Simulation summary

| Formula | Case | Theory | Remark | Result |
|---|---|---|---|---|
| decomposition of CH3CH(CH3)OH* to CH3CH(CH3)O* + H* over Rh(111) in the presence of coadsorbed cyclopentadienyl (Cp) at 1.9 nm⁻² | periodic surface cell of 1.57 square nanometres | rev-vdW-DF2 | this method missed its lab check on clean surfaces' barriers; any barrier to entering the layer is left out | ETS relative to the gas-phase reactant -0.11 eV |
| bare 4H-SiC(11-20) | N atom (bonded to 2 C, and to Si of the surface) of intact adsorbed pyridine, coverage 0.93 per nm² | r²SCAN ΔSCF on r²SCAN+rVV10 geometries | not checked against measurements | N 1s core-level shift vs. N bonded to 2 C in gas-phase pyridine -1.66 eV; initial-state part of the N 1s shift (relative to N bonded to 2 C in gaseous pyridine) 0.42 eV; final-state (screening) part of the N 1s shift (relative to N bonded to 2 C in gaseous pyridine) -2.08 eV |
| amorphous phase of Nb2O5 | reaction Nb-O + H2 → Nb-H + H-O of one molecule with one Nb-O bond, typical-bond average, N = 3 | rev-vdW-DF2 on r²SCAN+rVV10 geometries | the same calculation in r2SCAN+rVV10 missed its lab check on reaction energies; a learned potential made the glass; the search is unsure in glasses with a metal; reducing the cations instead may be far more favourable; at some sites the attacked bond doesn't fully break | E(product) − E(empty glass) − E(free molecule) 1.14 eV |
| elemental silicon | substitutional N impurity next to a substitutional Zn impurity, spin-polarized, total moment 1 μB at charge state 0 and 0 μB at charge state -1 | HISS | such barriers missed their lab check, and real ones can be far lower | Marcus activation energy for electron capture by the defect in charge state 0 1.03 eV; Eb (Marcus), hole capture, q = -1 0.04 eV |